* Cs2PtTe2 (space group Immm): r²SCAN+rVV10 volume per atom 37 Å^3/atom
* stannite Cu2ZnGeS4 (space group I-42m): a calculation of effective masses (r²SCAN on HSE06's structure, without spin-orbit coupling) mean hole effective mass mh* 0.86 m_e, electron DOS mass 0.19 m_e, lightest principal electron mass 0.19 m_e, m*e along the heaviest axis 0.22 m_e, CB to CB+1 separation ΔE at the CBM k-point 1.41 eV, hole DOS mass 1.66 m_e
* IInS4Sb2 (space group C2/m): r²SCAN+rVV10 magnetic moment per atom 0.0 μB per atom
* CaNbO6V (space group P1): r²SCAN+rVV10 static dielectric constant κ 21
* Ag3Nb2RhS6 (space group R-3m): r2SCAN meta-GGA lightest principal electron mass 0.46 m_e, m*e along the heaviest axis 0.54 m_e, electron DOS mass 2.03 m_e, CB to CB+1 separation ΔE at the CBM k-point 0.78 eV, smallest vertical gap to the next band up among states near the conduction band edge 0.40 eV, mh* along the lightest direction 0.43 m_e
* β-AlB4Lu, wavelength: 633, thickness: 10: r²SCAN+rVV10 minimum plasma energy over polarizations 3.20 eV, reflectance (633 nm) 51 %, plasmonic figure of merit −ε′/ε″ at 633 nm 0.01, CIELAB lightness 74, color coordinate a* 3, CIE b* 2
* Cl2OTl4 (space group I-42m): HSE06 hybrid DFT calculated bandgap energy 1.6 eV
* Hf2LiN4Sc (space group I-4m2): PBEsol, quasi-harmonic to first order direction-averaged linear CTE at 300 K from PBEsol 9.6 ppm/K, PBEsol mean coefficient of linear thermal expansion (CLTE) between 300 and 1000 K 10.9 ppm/K, PBEsol Grüneisen parameter γ at 300 K 2.05
* K4MgMoN4 (space group I222): DFT (PBEsol) crystallographic density Dx 3.02 g/cm³
* AlGe2Tm2 (space group P4/mbm): PBEsol, Reuss's bound at 300 K PBEsol Reuss bulk modulus KR at 300 K 82.5 GPa
* GaLuPd (space group Pnma): r2SCAN meta-GGA width of the photon-energy range with indefinite permittivity 0.00 eV, CIE 1976 a,b chroma 16, CIELAB lightness 80, color coordinate a* 1, CIE b* 15, minimum plasma energy over polarizations 3.51 eV
* B2NbTi (space group Amm2): r2SCAN meta-GGA r2SCAN electron-phonon resistivity at 300 K in the lowest-resistivity direction 7.37 μΩ·cm, r2SCAN electrical resistivity anisotropy ratio (max/min) 3.3, ρph(77 K) from Ziman's formula with r2SCAN 0.68 μΩ·cm, temperature coefficient of resistivity (TCR) due to electron-phonon scattering at 300 K 0.483 % per K, τ_Drude (300 K, r2SCAN) 15.9 fs, intraband plasma energy at the r2SCAN level 4.77 eV
* CuMg3Sr3Tl2 (space group P-62m): r2SCAN meta-GGA formation enthalpy -0.2 eV/atom
* Sb3Sn4 (space group R-3m): r2SCAN meta-GGA 300 K resistivity of 8-nm-wide square nanowires calculated with the r²SCAN functional 31.4 μΩ·cm
* LaO9W3 (space group P4/mmm): r2SCAN meta-GGA magnetic moment per atom 0.0 μB per atom
* BIn3O6 (space group R3): r²SCAN, averaged at 300 K mean hole effective mass mh* 2.67 m_e
* KLaO6Sn2 (space group Pmn21): r2SCAN meta-GGA clamped-ion permittivity ε∞ computed with the r2SCAN functional 4.25
* Cr3H8Ta (space group Pm-3m), spin polarization neglected: r2SCAN meta-GGA formation enthalpy 0.1 eV/atom
* As2Ba2Cd (space group Ibam), temperature: 300: r²SCAN+rVV10 four-phonon scattering rate of heat-carrying phonons normalized to their total rate at 300 K (Boltzmann equation, r2SCAN functional) 8 %, cutoff MFP giving half of the total lattice thermal conductivity at 300 K by the BTE with the r2SCAN meta-GGA 18.5 nm
* CaAg2S2 (space group P-3m1): r2SCAN meta-GGA high-frequency dielectric constant ε∞ 6.45, lowest optical phonon frequency 79 cm-1, maximum phonon frequency ω_max at Γ (with NAC) 293 cm-1, vibrational frequency of silver moving in phase with its own copies 79 cm-1
* K2Tl2V2O7 (space group P-3m1): r2SCAN meta-GGA volume per atom 18 Å^3/atom
* CaLiPb (space group P-6m2): r2SCAN meta-GGA minimum directional plasma frequency 2.59 eV, largest principal plasma frequency 2.60 eV, rms Fermi velocity 4.55 10⁵ m/s, resistivity–mean free path product 35.0 10⁻¹⁶ Ω m², (ρλ)_min (best transport axis) 33.6 10⁻¹⁶ Ω m², product of bulk resistivity and mean free path along the least favourable axis 38.4 10⁻¹⁶ Ω m²
* Na2(BF4)(BH4) (space group P1): r2SCAN meta-GGA formation enthalpy -1.8 eV/atom
* Ti3InC2 (space group R3m): DFT (PBEsol) crystallographic density Dx 5.97 g/cm³, D(EF) 0.24 per eV per atom
* Ga3Na (space group I-4m2): r2SCAN meta-GGA formation enthalpy -0.1 eV/atom
* Li5N4Zr2 (space group P-3m1): r²SCAN, for the best-conducting or the mean polarisation first plasmon energy Ep (best-conducting or mean polarisation) 1.47 eV
* SrMgAu (space group Pnma): r2SCAN meta-GGA magnetic moment per atom 0.0 μB per atom
* AgHf (space group P4/nmm): DFT (PBEsol) volume per atom 19 Å^3/atom
* AlH4Na (space group P-6): r2SCAN meta-GGA magnetic moment per atom 0.0 μB per atom
* Cr2S2Se (space group C2/c): HSE06 hybrid DFT calculated bandgap energy 1.0 eV
* ClMnSbSe2 (space group C2/m): r²SCAN+rVV10 formation enthalpy -0.8 eV/atom
* CsNaHfF6 (space group P63mc): r²SCAN+rVV10 minimum optical phonon frequency at q = 0 30 cm-1, maximum phonon frequency ω_max at Γ (with NAC) 606 cm-1